Simulation summary

[PBEsol] willemite-II Si3N4: energy difference ΔE with respect to the P31c phase = 83.41 meV per atom
[PBE] β-Sn3N4 (remark: doubtful: it includes the strain energy of another functional's geometry): energy difference ΔE with respect to the P31c phase = -0.08 meV per atom